Computed values

According to RPBE//rev-vdW-DF2, RuO4* → RuO3* + O* on Ru(0001) precovered with 5.9 CO/nm² (A = 1.02 nm²) has an apparent activation barrier, referenced to the gas-phase reactant of -1.33 eV.

According to r²SCAN+rVV10, Cd-substituted polar orthorhombic HfO2 with Cd on 6.25% of cation sites and 3.12% of the O sites vacant to compensate it (zero stress, single Hf30Cd2O62 SQS, homogeneous polarization switching via Pbcm, O ions crossing the cation planes) (remark: this method missed its lab check; real films switch at far lower fields) has an intrinsic coercive field from max. dE/dP along the path, forward switching of 18.7 MV/cm and a backward intrinsic coercive field (maximum-slope estimate from the switching path) of 18.7 MV/cm.

According to r²SCAN+rVV10, wurtzite GaN containing 41.7 at.% yttrium relative to total cations (fully relaxed, single Ga28Y20N48 SQS) (remark: this method missed its lab check) has a high-frequency relative permittivity ε_∞ perpendicular to c of 6.12 and an ε_∞,∥ of 6.13.

According to ωB97M-V/SMD//B3LYP-D4, the H3PO4-assisted hydrolysis of the Si–N bond of Si(NH2)2-NH in the Si(NH2)2NH(SiH2NH)2 ring (a silicon nitride cluster model) in aqueous solution (associative attack at 1 molar etchant, with 3 more water molecules included explicitly) (remark: this method missed its lab check; in ωB97M-V/SMD it lies below a neighboring minimum, so is no barrier from that side) has a ΔG(separated reactants → TS2) at 25 °C with 2 H transfers in TS2 of 6.1 kJ mol⁻¹.

According to ωB97X-D3(BJ), the gas-phase ligand exchange NbF5 + AlI3 → NbF4I + AlFI2 has a ΔS of reaction at 1 bar and 298 K of 21.6 J/(mol K) and a zero-point energy correction to the reaction enthalpy of -0.1 kJ mol⁻¹.

At the DFT (r2SCAN) level, rock-salt SnP (Fm-3m) (r2SCAN structure) shows a mean Fermi velocity v_F of 14.5 ×10⁵ m/s.

According to DFT (r2SCAN), slip by 1/2[1-10] on (110) in AlAs (F-43m) (remark: not checked against measurements) has an unstable SFE with both in-plane and out-of-plane relaxation of 1562 mJ/m² and a u_max/u_slip on the γ-line, relaxed both normal to the plane and sideways of 0.5.

At the transition-state theory on optB88-vdW//r²SCAN+rVV10 level, Mo(CO)6 adsorbed on a full inhibitor layer of (dimethylamino)dimethyl(octyl)silane (bound by SiMe2(nOct)(NMe2) + H* → SiC10H23* + C2H7N; 2.7 per nm²) on OH-terminated amorphous Al2O3 (7.2 OH nm⁻²) (supercell area of 1.11 nm²) (remark: not checked against measurements; one patch of a glass that a learned potential made; the slab has a lower form; with estimated vibrations) shows an Arrhenius desorption activation energy of the intact molecule at 250 °C of 0.94 eV, a log10 of the rate coefficient for molecular desorption in s⁻¹ at 150 °C of 5.2, a log10 of the rate coefficient for molecular desorption in s⁻¹ at 250 °C of 7.3 and a log10 of the rate coefficient for molecular desorption in s⁻¹ at 350 °C of 8.8.

According to RPBE ΔSCF on r²SCAN+rVV10 geometries, a Si atom (in C3H9Si; bonded to 3 C, and to Si of the surface) of reacted SiMe3Cl (split into C3H9Si (on Si) and Cl (on Si)) on pristine (010) facet of Pnma NiSi (smallest lattice constant b) (surface coverage 0.89 nm⁻²) (remark: not checked against measurements; the thin slab distorts; the surface is metastable, as it has a lower form; other products may be lower) has a Si 2p3/2 core-level shift relative to Si bonded to 3 C and Cl in gas-phase SiMe3Cl (adsorbate-free surface's work function added) of -2.80 eV.

At the HSE06 on r²SCAN geometries level, a Zn atom (bonded to 4 O; 3.54 Å from the defect) at an O vacancy (charge +2; the missing O was bonded to 2 In, 1 Ga and 1 Zn; nearest metals In at 1.9 Å, Zn at 2.0 Å, Ga at 2.4 Å, In at 2.6 Å and Zn at 3.2 Å) in amorphous multicomponent oxide with In, Ga and Zn cations in a mole ratio of 1:1:4 (remark: such values missed their lab check; a learned potential made the glass) shows a ⁶⁷Zn NQCC (C_Q) of -22.5 MHz.

At the DFT-PBEsol level, the solute element In at the (111)-oriented free surface of Cu (Fm-3m) (unreconstructed vicinal (332) surface, close-packed B-type steps (triangular microfacet), terrace width 11.7 Å, one In per 7.6 Å of step length, relative to In substituting for a surface Cu atom at the terrace center) (remark: not checked against measurements; sensitive to the k-mesh) shows a site energy of the solute embedded in the step edge in place of one copper atom of -0.18 eV, a site energy for substitution of a top-layer Cu atom at the foot of the step of 0.72 eV, a site energy of the solute adsorbed at the step, with a bulk reservoir for the extra copper atom of 0.08 eV and a terrace adatom site energy E_site (bulk reference for the extra host Cu atom) of 0.61 eV.

According to r²SCAN molecular dynamics, the recoil ejection of Si from the surface of bare Si0.5Ge0.5(100), with buckled dimers (p(2×2)) (kick along the outward normal to the Si atom, which has 3 Si-Ge bonds to the surface and lies 0.88 Å below the highest atom, 1.22 nm² cell at 0 K, one trajectory after a recoil of 6.391 eV) has a peak magnitude of the restoring force acting on the Si recoil of 2.62 eV/Å, an outward normal displacement of Si at peak force of 0.71 Å, a θ_exit (from the surface normal, as the Si comes clear) of 37 deg, an in-plane kinetic energy of Si on leaving the surface of 0.09 eV, a slab kinetic energy as the Si atom clears the surface of 0.36 eV and a maximum substrate atom displacement at the moment of Si escape of 0.58 Å.

According to B2GP-PLYP-D3(BJ)//ωB97X-D3(BJ), the gas-phase dissociation TiCpBr2 → TiCpBr + Br (remark: not checked against measurements) has a bond dissociation energy at 0 K of 3.85 eV.

At the DFT (r2SCAN) level, an O atom (bonded to 2 In, 1 Ga and 1 Zn; 2.68 Å from the defect) at interstitial H (charge +1; as a hydroxyl; nearest metals Ga at 2.3 Å, Zn at 2.4 Å, Zn at 2.5 Å, Zn at 2.6 Å and In at 3.1 Å) in amorphous In-Ga-Zn oxide (In:Ga:Zn = 1:1:2) (remark: such values missed their lab check; a learned potential made the glass) shows a ¹⁷O quadrupole coupling constant (C_Q) of 1.59 MHz and an electric field gradient asymmetry parameter of 0.33.

At the DD-RSH-CAM level, a substitutional O impurity at the Se site (O(Se)) in gamma-InSe (R3m) (Wyckoff 3a site, 3-fold coordinated by In, mean neighbour distance 2.65 Å) shows a sole stable charge state of 0.00 e.

According to PBEsol ΔSCF on r²SCAN+rVV10 geometries, an Al atom (in CH3AlCl; bonded to C and Cl, and to 3 N of the surface) of the adsorbed product of the step N-H* + AlMe2Cl → N-AlMeCl* + CH4 on NH2/NH-terminated β-Si3N4(0001) with 6.0 NH2 nm⁻² and 6.0 NH nm⁻² (surface coverage 0.67 nm⁻²) (remark: its lab check passed, but had no case like this; its calibration, in a metal, may not carry over; the product may have lower forms) has an Al 2p3/2 core-electron binding energy (CEBE) from the adsorbate-free substrate's vacuum level on a scale anchored to one measured line of 77.39 eV.

According to PBEsol on HSE06 geometries, a Ga-site vacancy (V(Ga)) in InGaZnO4 (P2/m) (Ga and Zn ordered in rows, charge 0, spin 1/2, about C1 symmetry, nucleus: In with 6 O at 2.13 to 2.22 Å, 4.74 Å from the atom with the most spin) (remark: the state is in doubt; the sign means little, as η is near 1) has a NQCC of ¹¹⁵In of 144 MHz.

According to binary-encounter-Bethe (BEB) theory on Hartree-Fock orbitals with an ωB97M-V threshold, gaseous YCl2(NCO) (name: dichloro(isocyanato)yttrium) (remark: not checked against measurements; Hartree-Fock's electronic state may differ from DFT's) has an electron-impact total ionization cross section (TICS) at 100 eV of 13.5 Å², an electron-impact total ionization cross section (TICS) at 200 eV of 10.9 Å², an electron-impact total ionization cross section (TICS) at 500 eV of 6.49 Å² and an electron-impact total ionization cross section (TICS) at 1000 eV of 3.96 Å².

At the transition-state theory on optB88-vdW//r²SCAN+rVV10 level, the reaction Mo(MeCp)(CO)2(NO) → Mo(MeCp)(CO)(NO)* + CO (Mo(MeCp)(CO)2(NO) = dicarbonyl(methylcyclopentadienyl)(nitrosyl)molybdenum) on AlN(0001) fully covered by NH2 and NH3 in a 3:1 ratio, one per top Al site (at a gas pressure of 10 Pa, in a 1.00 nm² simulation cell) (remark: r2SCAN+rVV10 missed its lab check on sticking probabilities; the polar slab has an unscreened field) shows a log10 of the site-normalized net reaction rate in s⁻¹ at 150 °C, with competing channels neglected of -11.9, a log10 of the site-normalized net reaction rate in s⁻¹ at 250 °C, with competing channels neglected of -9.9, a log10 of the site-normalized net reaction rate in s⁻¹ at 350 °C, with competing channels neglected of -8.4 and a log10 of the site-normalized net reaction rate in s⁻¹ at 450 °C, with competing channels neglected of -7.4.

At the PBE0-D3(BJ)//ωB97X-D3(BJ) level, the gas-phase ion-pair formation e⁻ + In(MeCp) → In⁺ + MeCp⁻ + e⁻ (remark: not checked against measurements) shows a thermochemical threshold at 0 K of 7.27 eV.

According to PBE0-D3(BJ)//ωB97X-D3(BJ), the gas-phase dissociative electron attachment e⁻ + CoCp(NH3) → Co(NH3)⁻ (as loosely held pieces) + Cp (remark: not checked against measurements) has a thermochemical threshold at 0 K of 3.02 eV.

According to r²SCAN+rVV10, polar orthorhombic (Pca21) ZrO2 ((001) film at -2% biaxial strain, single domain, axis 1 the long one and 3 along the polarization as counted from fluorite) (remark: not checked against measurements) has a C11 of 450 GPa, a C22 of 394 GPa, a C33 of 405 GPa, a C23 of 147 GPa, a C13 of 138 GPa and a C12 of 200 GPa.

At the BEEF-vdW on rescaled rev-vdW-DF2 geometries level, As substituting for one Nb atom at a depth of 4.6 Å in Nb(110) (remark: the same calculation in rev-vdW-DF2 missed its lab check on pure metals) shows a substitution energy E_sub with AsH3 gas minus 3/2 H2 as the As reservoir and solid Nb as the Nb reservoir of -1.68 eV.

According to detailed balance with unit sticking on rev-vdW-DF2, AlClF2 adsorbed on Al/Ni-terminated NiAl(110) (remark: this method missed its lab check on binding energies) has a log10 of the thermal desorption rate constant k_des in s⁻¹ at 200 °C of -2.2, a log10 of the thermal desorption rate constant k_des in s⁻¹ at 300 °C of 1.1 and a log10 of the thermal desorption rate constant k_des in s⁻¹ at 400 °C of 3.4.